Computed values

We ran LAK on r2SCAN geometries on an O atom (bonded to 1 In and 2 Ga; 2.70 Å from the defect) at an O vacancy (charge 0; the missing O was bonded to 4 In; nearest metals In at 2.0 Å, In at 2.1 Å, In at 2.2 Å, In at 2.6 Å and Ga at 3.5 Å) in amorphous In-Ga-Zn oxide (In:Ga:Zn = 3:1:2) (remark: such values missed their lab check; a learned potential made the glass; includes a lasting rearrangement of the glass) and found that its nuclear quadrupole coupling constant C_Q of ¹⁷O is 4.98 MHz.
We ran LDA on r2SCAN+rVV10 geometries on a Pca2_1 Hf<sub>0.5</sub>Zr<sub>0.5</sub>O<sub>2</sub>(001) ferroelectric capacitor with RuAl(110) top and bottom electrodes in short circuit (8 cation planes thick, ordered alloy, CsCl-type RuAl strained to fit the film, abrupt single-domain model, polarization counted from cubic fluorite, with 1/2 O added and 1/2 H added for each outermost cation at its top interface, polarized toward the top interface) (remark: the same calculation in HSE06 missed its lab check) and found that its n-type SBH (polarization away from the interface) is 1.33 eV, its conduction-band offset from the electrode Fermi level (P toward the interface) is 1.58 eV, its hole SBH at the interface on the tail side of the polarization vector is 2.66 eV and its p-type SBH (polarization into the interface) is 2.40 eV.
When the 9 non-hydroxyl O atoms (those within 4 Å of the defect) at interstitial H (charge -1; as a hydroxyl; nearest metals Zn at 2.4 Å, Zn at 2.4 Å, Ga at 2.6 Å, In at 2.7 Å and Ga at 3.0 Å) in amorphous indium gallium zinc oxide with an atomic ratio of In:Ga:Zn = 1:3:6 is calculated with r²SCAN (remark: not checked against measurements; a learned potential made the glass; metals trap two of the electrons, and in HSE06 such forms are almost never as stable as charge +1; includes a lasting rearrangement of the glass; without the cell's charged background, about 0.2 eV higher per unit of positive charge), the mean O 1s binding energy shift in the initial-state approximation, relative to the same atoms without the defect is -0.34 eV.
When a Zn atom (bonded to 5 O; 3.15 Å from the defect) at an O vacancy (charge 0; the missing O was bonded to 2 In and 1 Zn; nearest metals In at 1.2 Å, In at 2.1 Å, Zn at 2.2 Å, Zn at 3.1 Å and In at 3.4 Å) in non-crystalline In-Zn oxide of metal composition In:Zn = 5:1 is calculated with r²SCAN (remark: not checked against measurements; a learned potential made the glass; with the core hole its sign may differ), the Zn 1s BE shift (initial state only) vs. mean Zn BE of the defect-free film is -0.18 eV and the initial-state ΔBE(Zn 1s) vs. the same atom without the defect is 0.01 eV.
We ran r2SCAN ΔSCF on r2SCAN+rVV10 geometries on a Si atom (in Cl5Si2; bonded to 2 Cl and Si, and to Ge of the surface) of the adsorbed product of the step Ge-H* + Si2Cl6 → Ge-Si(SiCl3)Cl2* + HCl (SiCl3 = trichlorosilyl) on H-terminated Ge(100)-(2×1) (one H per dimer atom) (adsorbed at an areal density of 0.78/nm²) (remark: its lab check passed, but had no case like this; the product may have lower forms) and found that its Si 2p3/2 binding energy (referenced to the vacuum level of the adsorbate-free surface, calibrated to one measured line) is 106.24 eV.
When a single germanium vacancy near the boundary between SiO<sub>2</sub> and (001) Si<sub>0.75</sub>Ge<sub>0.25</sub> pseudomorphically strained to silicon (6.1 Å into Si<sub>0.75</sub>Ge<sub>0.25</sub> from interface 2, local environment 1 Ge + 3 Si) is calculated with HISS (remark: one site in one model; shallow levels aren't counted; a nearby site is lower; a lower state of another sort isn't counted), the q(E<sub>F</sub> = E<sub>VBM</sub>), Si<sub>0.75</sub>Ge<sub>0.25</sub> is 1 e and the favored charge state under n-type-limit conditions, E<sub>F</sub> = E<sub>C</sub> of Si<sub>0.75</sub>Ge<sub>0.25</sub> is -2 e.
We ran rev-vdW-DF2 on the decomposition of adsorbed Ir(hfac)(CO)<sub>2</sub> to adsorbed Ir(CO)<sub>2</sub> and adsorbed hexafluoroacetylacetonate on Ir(100) (hfac: hexafluoroacetylacetonate) (remark: the barrier may be too low, as DFT didn't follow the whole path; it probably has a faster way to split) and found that its transition-state Ir–C bond length for the bond being broken is 3.18 Å, its transition-state imaginary-mode wavenumber with immobile slab atoms, sign dropped is 25 cm⁻¹, its net Bader charge of the adsorbate at the transition state is -1.05 e and its change in forward activation energy on including zero-point energy is -0.02 eV.
When a V_O–Cl complex near the Al<sub>2</sub>O<sub>3</sub>/cation-terminated In<sub>0.5</sub>Ga<sub>0.5</sub>As(001) interface (0.1 Å into the In<sub>0.5</sub>Ga<sub>0.5</sub>As from interface 1, its upper cation-terminated (001) face against Al<sub>2</sub>O<sub>3</sub>) is calculated with TASK (remark: one site in one model; a metastable level in HSE06; includes a wider rearrangement of the stack; its depth differs with its charge; the same calculation in HSE06 missed its lab check), the thermodynamic charge-state transition energy (+1/0) from the valence band top of In<sub>0.5</sub>Ga<sub>0.5</sub>As is 0.70 eV.